At the PET-OMAD-S (machine-learned potential) level, Nb2W3 (R-3m, no. 166) shows a compression modulus of 233 GPa.

At the HSE06 hybrid DFT level, IrBiS (P2_13, no. 198) (uniaxially strained by -3.6% along [001], zero transverse strain) shows an effective mass of electrons of 1.05 m0.

According to DFT (PBEsol), V2CrMo (P4/mmm, no. 123) has a Debye temperature derived from elastic moduli of 431.4 K.

At the r2SCAN meta-GGA level, RhNiAgIn3 (Amm2, no. 38) (biaxial ε_∥ = -2%, (001) plane) (remark: doubtful) shows a strain energy E_s of 8.985 meV/atom.

According to HSE06 hybrid DFT, Ca2OsBiO6 (R-3, no. 148) ((0001) in-plane biaxial strain of -3%, no out-of-plane cell relaxation) has a theoretical bandgap of 1.52 eV.

At the HSE06+BSE level, InTaO4 (Cmcm) (-2.4% biaxial strain in the (001) plane, other dimensions held) shows an index of refraction n at a wavelength of 589 nm accounting for electron-hole attraction of 1.974.

At the r2SCAN meta-GGA level, Ir3Si2 (P-3m1, no. 164) (biaxial ε_∥ = -2%, (0001) plane) shows an average volume per atom of 14.0 Å3/atom.

According to GAM, delafossite AgInO2 (R-3m) (-2% biaxial strain in the (11-20) plane) has an effective mass of electrons of 0.27 m0.

At the r2SCAN+D3(BJ) level, carbon diselenide (Pnma, no. 62) shows an effective mass of electrons of 1.27 m0.

According to SevenNet-0 (machine-learned potential), BaPdS2 (Cmcm, no. 63) (biaxial ε_∥ = -2%, (001) plane) has a strain energy E_s of 5.045 meV/atom and an average in-plane stress (tensile positive) of -1.637 GPa.

According to LDA+SOC, CsNpAgS3 (Cmcm) has a density of states N(E) averaged over approximately E_F ± 0.4 eV of 0.894 states/eV per atom, a largest local magnetic moment (spin contribution) of 2.639 Bohr magnetons and a maximum on-site orbital magnetic moment (absolute value) of 3.109 Bohr magnetons.

At the r2SCAN meta-GGA level, Ba4Bi2O (I4mm) shows a ΔE_f of -1.72 eV atom⁻¹.

According to r2SCAN meta-GGA, GaAl6N4As3 (R3m) has a ΔE_f of -0.63 eV atom⁻¹.

At the r2SCAN meta-GGA level, FeMnCo2Ni8 (P-31m) shows an average volume per atom of 10.9 Å3/atom.

According to G0W0+BSE, SrCF (C2/m, no. 12) ((001) in-plane biaxial strain of -4.5%, no out-of-plane cell relaxation) has a binding energy E_bind of the lowest momentum-direct exciton of 1.356 eV, a lowest bright exciton energy of 5.654 eV and an index of refraction n at a wavelength of 589 nm accounting for electron-hole attraction of 1.715.

At the DFT (PBEsol) level, K5LiSbAs (R3m) shows an effective mass of electrons of 0.13 m0.